DFT (PBE) predicts that HfSi2 in Fddd (in the VSi2 lattice) has a lowest optical phonon at the zone centre (negative if imaginary) of 153.5 cm⁻¹.
DFT (PBE) predicts that ZrSiC2 in P3m1 (uniaxially strained by +1% along [1-100]) has a lowest optical phonon at the zone centre (negative if imaginary) of 36.33 cm⁻¹.
DFT (PBE) gives ordered Sc0.25Ga0.25Al0.5N in P3m1 a lowest optical phonon at the zone centre (negative if imaginary) of 105.6 cm⁻¹, a mean electronic relative permittivity of 5.579, a long-wavelength refractive index (mean over directions) of 2.362 and a birefringence (extraordinary less ordinary index) of -0.002.
DFT-LDA gives SiGe in P-6m2 (+1.6% biaxial strain in the (10-10) plane) a lowest optical phonon at the zone centre (negative if imaginary) of 56.18 cm⁻¹.
DFT (PBE) gives rutile SnO2 in P42/mnm a lowest optical phonon at the zone centre (negative if imaginary) of 109.3 cm⁻¹.
PBEsol+U gives SrCeO3 in P3m1 a lowest optical phonon at the zone centre (negative if imaginary) of 113.2 cm⁻¹.
MACE-MPA-0 (machine-learned potential) gives YScBi2O6 in R3 a lowest optical phonon at the zone centre (negative if imaginary) of 92.22 cm⁻¹.
DFT (PBEsol) gives Ba2TiSnO6 in Fm-3m (+1.6% biaxial strain in the (001) plane, other dimensions held) a lowest optical phonon at the zone centre (negative if imaginary) of 108.7 cm⁻¹, a mean electronic relative permittivity of 5.386, a long-wavelength refractive index (mean over directions) of 2.321 and a birefringence (extraordinary less ordinary index) of 0.001.
PET-MAD-S 1.6 (machine-learned potential) predicts that Cu3Au-type InPt3 has a lowest optical phonon at the zone centre (negative if imaginary) of 103.6 cm⁻¹.
DFT-LDA gives ordered Hf0.5Zr0.5SiO4 in I-4m2 (-3% (001) biaxial strain) a lowest optical phonon at the zone centre (negative if imaginary) of 64.64 cm⁻¹.
DFT (PBE) gives TiO2 in P3221 (in the GeO2 lattice) a lowest optical phonon at the zone centre (negative if imaginary) of 114.3 cm⁻¹.
PET-OMat-S (machine-learned potential) gives galena (PbS) (+2.4% [001] uniaxial strain, lateral dimensions fixed) a lowest optical phonon at the zone centre (negative if imaginary) of -55.74 cm⁻¹.
vdW-DF-cx predicts that ordered Ga0.5Al0.5Ni in Fm-3m has a lowest optical phonon at the zone centre (negative if imaginary) of 160.8 cm⁻¹.
DFT (PBE) predicts that BeCd2S2Se in P3m1 has a lowest optical phonon at the zone centre (negative if imaginary) of 36.18 cm⁻¹, a mean electronic relative permittivity of 6.176 and a long-wavelength refractive index (mean over directions) of 2.485.
PET-OMAD-S (machine-learned potential) predicts that BiNaS2 in R-3m ((0001) plane strained biaxially by -1.5%, remaining dimensions unchanged) has a lowest optical phonon at the zone centre (negative if imaginary) of 99.34 cm⁻¹.
r²SCAN+rVV10 gives wurtzite InSb a lowest optical phonon at the zone centre (negative if imaginary) of 32.49 cm⁻¹.
PET-OMAD-S (machine-learned potential) gives a free-standing 2D crystal of MoSe2 (strained +3% along both in-plane axes) a lowest optical phonon at the zone centre (negative if imaginary) of 159.1 cm⁻¹.
MACE-MPA-0 (machine-learned potential) predicts that Ni3Co3FePt in P4mm has a lowest optical phonon at the zone centre (negative if imaginary) of 113.4 cm⁻¹.
PET-OMAD-S (machine-learned potential) gives PtPdSbP in P3m1 a lowest optical phonon at the zone centre (negative if imaginary) of 54.70 cm⁻¹.
PET-OMAD-S (machine-learned potential) predicts that ordered Ga0.4Al0.6P0.8As0.2 in R3m has a lowest optical phonon at the zone centre (negative if imaginary) of 52.08 cm⁻¹.
DFT (PBEsol) gives a free-standing 2D crystal of AlS (in the GaS lattice) a lowest optical phonon at the zone centre (negative if imaginary) of 80.99 cm⁻¹.
PET-OMat-S (machine-learned potential) predicts that RuNb in P4/mmm (at 6 gigapascals) has a lowest optical phonon at the zone centre (negative if imaginary) of 157.5 cm⁻¹.
GFN1-xTB (tight binding) gives LiTi2Se4 in Fd-3m a lowest optical phonon at the zone centre (negative if imaginary) of 80.93 cm⁻¹.
PET-OMat-S (machine-learned potential) gives K3LuI6 in Fm-3m a lowest optical phonon at the zone centre (negative if imaginary) of -47.87 cm⁻¹.